Formula	Space group	System	Theory	Remark	Result	experiment
orthorhombic TiIrSi	Pnma	-	DFT-r2SCAN	-	volumetric mass density 10.27 g/cm3; E_compound − E_competing phases -135 meV per atom; cohesive energy per atom 6.55 eV atom⁻¹; D(EF) 0.75 per eV per atom	-
monoclinic WRuIr2Pt	C2/m	-	DFT-r2SCAN	-	volumetric mass density 19.79 g/cm3; E_compound − E_competing phases 65 meV per atom; cohesive energy per atom 7.08 eV atom⁻¹; D(EF) 0.68 per eV per atom	-
orthorhombic CeCrCoB6	Imm2	-	DFT-r2SCAN	-	E_form -0.53 eV atom⁻¹	-
orthorhombic TaN2	Cmcm	-	DFT-r2SCAN	-	E_form -1.02 eV atom⁻¹	-
Hg3Cd4Te6I2	Cm	-	DFT-r2SCAN	-	calculated minimum direct band gap 0.96 eV	-
monoclinic Sc2RhO5	C2/m	-	DFT-r2SCAN	the magnetic order is undecided	max. atomic moment 0.55 Bohr magnetons; saturation magnetization 0.13 T; spin polarization ratio at the Fermi energy (absolute value) 100 %	-
orthorhombic PtHfIrO6	Pmn21	-	r2SCAN+rVV10	-	E_form -1.81 eV atom⁻¹	-
rhombohedral BaCa2MnPHF4	R3m	-	DFT-HSE06	-	max. atomic moment 3.56 Bohr magnetons; saturation magnetization 0.00 T; energy gain of the FM state over the most stable alternative spin configuration -127 meV per magnetic atom	-
orthorhombic CuAlO(AsO4)	Pnma	-	r2SCAN+U	-	E_form -1.88 eV atom⁻¹	-
tetragonal RuO(NO3)2	P-421m	-	r2SCAN+rVV10	-	max. atomic moment 0.50 Bohr magnetons; saturation magnetization 0.00 T; energy gain of the FM state over the most stable alternative spin configuration -28 meV per magnetic atom	-
rhombohedral Co6PtAl	R-3m	double counting: fixed, bands: r2scan, kelvin: 600	r2SCAN+DMFT at 600 K with a fixed double counting, paramagnetic	-	paramagnetic DMFT band gap 0.0 eV	-
cubic Cs2HgS	Fm-3m	-	r2SCAN+rVV10	-	average volume per atom 36.0 A^3/atom	-
monoclinic FeSe	P2/c	-	r2SCAN+rVV10	-	max. atomic moment 3.18 Bohr magnetons; saturation magnetization 0.00 T; spin polarization ratio at the Fermi energy (absolute value) 0.00 %; energy gain of the FM state over the most stable alternative spin configuration -165.2 meV per magnetic atom	-
orthorhombic B2As	Fddd	-	r2SCAN+rVV10	-	modulus of rigidity 56 GPa; Young's modulus E 132 GPa	-
monoclinic KMo3O8	C2/c	-	r2SCAN+U	-	modulus of rigidity 15 GPa; Young's modulus E 38 GPa	-
triclinic CrMoF7	P1	-	r2SCAN+U+rVV10	-	E_form -2.84 eV atom⁻¹	-
Hg2ZnSe2Br2	C2	-	DFT-r2SCAN	-	calculated band gap 1.69 eV	-
triclinic Lu3CuO6(1 -1 0)	P-1	-	r2SCAN+U	-	VBM depth below vacuum 6.26 eV	-
tetragonal TiMnCo4Ge2	I41/amd	-	DFT-r2SCAN	-	max. atomic moment 3.32 Bohr magnetons; saturation magnetization 0.86 T; spin polarization ratio at the Fermi energy (absolute value) 100 %; energy gain of the FM state over the most stable alternative spin configuration 129 meV per magnetic atom	Co2Mn0.5Ti0.5Ge (alloy, Fm-3m): saturation moment per atom = 0.85 μB (low temperature compared to Tc, SQUID magnetometry)
triclinic CaGe2Bi2	P-1	-	DFT-r2SCAN	-	net spin moment 0.00 μ_B/atom	-
TiTa2Fe2GeC3	P4/mmm	-	DFT-r2SCAN	-	E_form -0.52 eV atom⁻¹	-
trigonal ZnGa2As2	P3m1	-	r2SCAN+rVV10	-	volumetric mass density 5.55 g/cm3; E_compound − E_competing phases 32 meV per atom; cohesive energy per atom 3.09 eV atom⁻¹; D(EF) 0.05 per eV per atom	-
LiMnSb	P4/nmm	-	r2SCAN+rVV10	-	max. atomic moment 4.21 Bohr magnetons; saturation magnetization 0.00 T; energy gain of the FM state over the most stable alternative spin configuration -305.4 meV per magnetic atom	-
orthorhombic SrCa3Pb2Sn2Po6Te2	Fmmm	-	DFT-r2SCAN	-	net spin moment 0.00 μ_B/atom	-